{"formula": "GaBP2", "sg": "#115", "xc": "PBEsol+D3(BJ)", "shear modulus (Hill average) [GPa]": 81.16, "Young's modulus (Hill average) [GPa]": 199.8, "elastic constant C11 [GPa]": 239.1, "elastic constant C12 [GPa]": 39.28, "elastic constant C13 [GPa]": 80.76, "elastic constant C33 [GPa]": 238.7}